{"compound": "TiCuAl2", "space_group": "P4/mmm, #123", "method": "r2SCAN meta-GGA", "logarithmic mean energy of the phonons that couple [meV]": 23.3, "product of λ and the phonons' mean square energy in r2SCAN [meV²]": 148}
{"compound": "LiTl", "space_group": "Pm-3m, #221", "method": "DFT (PBEsol)", "logarithmic mean energy of the phonons that couple [meV]": 7.4, "London penetration depth without defects [nm]": 29, "coherence length without defects [nm]": 487, "spread of the superconducting gap over the Fermi surface [%]": 19, "product of λ and the phonons' mean square energy [meV²]": 144}